Computed values

At the HSE06 level, TiCu4 (Pnma) shows a DOS near EF (about ±0.4 eV) of 0.308 states/eV per atom.

At the PET-MAD-S 1.6 (machine-learned potential) level, Ru5Si (P2/m) shows a V/N of 13.4 Å³/atom.

At the GGA-PBEsol level, Ta3Nb5N6 (Amm2) shows a crystal density of 11.12 g cm⁻³, an average nearest-neighbor distance ⟨dNN⟩ of 2.154 angstrom, a mean nearest-neighbour (NN) distance of niobium for a coordination number of 4 of 2.169 angstrom and a mean nearest-neighbour (NN) distance of tantalum for a coordination number of 4 of 2.171 angstrom.

According to SevenNet-0 (machine-learned potential), the (100) surface plane of Nb6MoRu (I4/mmm) (11.3 Å thick film) has a surface energy γ of 2.28 J m-2.

At the PET-OMat-S (machine-learned potential) level, the (001) surface plane of Co2C (Pnnm) (5.7 Å thick film) shows a surface energy γ of 2.50 J m-2.

According to HSE06, a neutral C vacancy in K2MgC2O6 (R-3m) (44-atom cell) has a calculated width of the largest electronic gap close to EF of 2.238 eV, a calculated energy separation between the highest filled and lowest empty states of 0.739 eV, a net spin magnetic moment per cell of 4 Bohr magnetons and a largest local magnetic moment (spin contribution) of 1.114 Bohr magnetons.

According to r²SCAN, TaV3Cu2 (Amm2) has an E_form of 0.06 eV per atom.

At the LDA level, a two-dimensional (2D) nanosheet of Ge2SnF8 (C2/m) (thickness of 3 layers) shows an ionization energy of 7.32 eV.

At the HISS level, the (10-11) surface plane of Mn3Ge (P6_3/mmc) (6.0 Å thick film) (remark: doubtful) shows a work function of 3.85 eV.

At the HSE12s+SOC level, a Ge_C center (site 3 of 3) in Zr8C4O3 (C2/m) (1-in-8 replacement) shows a DOS near EF (about ±0.4 eV) of 0.294 states/eV per atom.

According to HSE03, a two-dimensional (2D) nanosheet of HfPtS3Se (Pm) (thickness of 2 layers) (remark: doubtful) has an EA of 5.31 eV.

According to GGA-PBEsol, Cs2CdGeS3O (P1) has a V/N of 27.4 Å³/atom.

At the HSE06 level, a neutral V_O center (site 1 of 3) in SrIrZnO5 (C2/c) (pure-element reservoirs, 32-atom supercell) (remark: doubtful: it includes the strain energy of another functional's geometry) shows an E_form of 2.12 eV.

According to HSE06+BSE, SrHfO3 (P4/mbm) has a median optical transition energy of 7.790 eV.

At the GGA-PBEsol level, a neutral B_i center in RuPtO4 (P2_1/c) (pure-element reservoirs, 24-atom supercell) shows an E_form of -0.66 eV.

According to GGA-PBEsol, Hf2Zr2Ta3NbSn4 (C2) has a V/N of 20.5 Å³/atom.